Calculated properties

polar o-ZrO₂ with 3.12% of the cations replaced by Mg and 1.56% of the O sites left vacant as compensation, (111) film at -2% biaxial strain, one quasi-random Zr31MgO63 cell, single domain, axis 1 the long one and 3 along the polarization as counted from fluorite; LDA (remark: not checked against measurements); elastic constant C11 420 GPa; elastic constant C22 394 GPa; elastic constant C33 367 GPa; elastic constant C23 137 GPa; elastic constant C13 145 GPa; elastic constant C12 185 GPa